Computed values

When In2Si2S3O3 [P1] (+2% uniaxial strain along [001]) is calculated with PBEsol, the lowest optical phonon at the zone centre (negative if imaginary) is 58.94 cm⁻¹. When Co7Al [Fm-3m] is calculated with r2SCAN, the net magnetic moment is 1.46 μB per atom. When In5GaSb6 [P31m] is calculated with PBEsol, the shear modulus (Hill average) is 21.41 GPa, the Young's modulus (Hill average) is 55.24 GPa, the elastic constant C11 is 74.77 GPa, the elastic constant C12 is 31.70 GPa, the elastic constant C13 is 23.56 GPa and the elastic constant C33 is 87.97 GPa. When SrCo3Ga2 [P6/mmm] is calculated with PBEsol, the density of states within about 0.4 eV of the Fermi level is 1.137 states/eV per atom, the spin polarisation near the Fermi level is -55.74 % and the largest spin moment on one atom is 0.856 μB. We ran PBEsol on Sr2Ca2SbBiO [I4mm] (under uniaxial strain of -2% in the [001] direction) and found that its energy relative to the unstrained cell is 2.707 meV/atom and its uniaxial stress, positive in tension is -1.630 GPa. When Mg2ZnO3 [P3m1] is calculated with r2SCAN, the volume is 11.8 Å³ per atom. When B2BrI5 [Pm] (6 GPa) is calculated with r2SCAN+D3(BJ), the theoretical band gap is 2.15 eV. We ran SevenNet-l3i5 (machine-learned potential) on AlGaSe3 [Cc] and found that its transverse speed of sound in a polycrystal is 1.605 km/s and its elastic Debye temperature is 173.9 K. When GaAl2N2P [P2_1] is calculated with r2SCAN, the mean electron effective mass is 0.47 electron masses. We ran PBEsol on B3P2Sb [P3m1] (+1% isotropic strain within the (0001) plane) and found that its lowest optical phonon at the zone centre (negative if imaginary) is 122.4 cm⁻¹, its mean lattice thermal conductivity at 300 K is 129.5 W/(m K), its lattice thermal conductivity across the c axis at 300 K is 158.9 W/(m K), its lattice thermal conductivity along the c axis at 300 K is 70.59 W/(m K) and its mean lattice thermal conductivity at 300 K with a single isotope of each element is 148.0 W/(m K). We ran mBEEF on AgAuIn2 [Amm2] (keeping the AgZnIn2 lattice) (remark: doubtful) and found that its mean Fermi velocity is 11.75 10⁵ m/s. When NaAlSnTe4 [I-4] is calculated with SCAN, the formation energy is -0.48 eV per atom. When HfZr2TiO8 [Cmm2] is calculated with evGW0@r2SCAN, the theoretical band gap is 4.77 eV. When TiVSi [P4/nmm] (under uniaxial strain of +2% in the [100] direction) is calculated with r2SCAN, the lowest optical phonon at the zone centre (negative if imaginary) is 167.3 cm⁻¹. We ran PBEsol on Mo2RhAg [Pmmm] (keeping the Mo2RhNi lattice) and found that its lowest optical phonon at the zone centre (negative if imaginary) is 132.8 cm⁻¹. We ran SevenNet-l3i5 (machine-learned potential) on MgPbHg2S4 [Cm] and found that its lowest optical phonon at the zone centre (negative if imaginary) is 21.74 cm⁻¹. We ran r2SCAN on YGe2TaO8 [I-4m2] and found that its static dielectric constant is 14.4. When rock-salt tantalum monocarbide is calculated with optB88-vdW (remark: without LO-TO splitting), the highest zone-center phonon frequency is 541 cm⁻¹. When ZnInGaSnN4 [Pm] is calculated with PET-OMAD-S (machine-learned potential), the volume is 13.4 Å³ per atom. We ran SevenNet-l3i5 (machine-learned potential) on TaPd5 [Cmmm] (remark: without LO-TO splitting) and found that its highest zone-center phonon frequency is 202 cm⁻¹. We ran MACE-MPA-0 (machine-learned potential) on Ni3InN [Pm-3m] and found that its volume is 11.7 Å³ per atom. When MgHgC4N4S4 [I-4] is calculated with PBEsol, the elastic Debye temperature is 129.7 K. We ran r2SCAN on LiZrPtIn [F-43m] (-1% isotropic strain within the (001) plane) and found that its density is 9.921 g/cm³, its mean distance to the nearest neighbour is 2.810 Å, its shortest distance from In to its first shell of neighbours is 2.810 Å, its longest distance from In to its first shell of neighbours is 2.810 Å and its strain normal to the (001) plane is 1.145 %. When In3BP2Sb2 [Cm] is calculated with LDA (remark: doubtful: it includes the strain energy of another functional's geometry), the formation energy is 0.15 eV per atom. We ran HSE06 on Sb2B3P4As [R3m] (on the lattice of Al2B3P4As) and found that its theoretical band gap is 0.00 eV. We ran PET-OMat-S (machine-learned potential) on Ag2Sc4BiAsSe4 [C222] and found that its volume is 29.7 Å³ per atom. When ZnAg3 [Pm-3m] is calculated with OFR2, the volume is 16.1 Å³ per atom. When NbV3Ni2 [Fmm2] is calculated with r2SCAN, the volume is 13.4 Å³ per atom. When SrAlF6 [Fm-3m] (+2.4% biaxial strain in the (001) plane) is calculated with PBEsol+D3(BJ), the density of states within about 0.2 eV of the Fermi level is 1.685 states/eV per atom, the energy relative to the unstrained cell is 7.379 meV/atom and the mean in-plane stress, positive in tension is 2.821 GPa. We ran r2SCAN+D3(BJ) on SrHOBr [P63mc] and found that its volume is 19.8 Å³ per atom. When Cd3PbS4 [Pm-3m] is calculated with HSE06, the transverse speed of sound in a polycrystal is 2.305 km/s and the elastic Debye temperature is 273.8 K. When Pd4S3O [I-42m] is calculated with PET-OMAD-S (machine-learned potential), the volume is 16.5 Å³ per atom.